First-principles data

TlTaB2O6 (Pmn21) by r²SCAN -> mean atomic volume 13.9 A^3/atom
Sc2PdAu (No. 225) by r²SCAN -> mean atomic volume 18.6 A^3/atom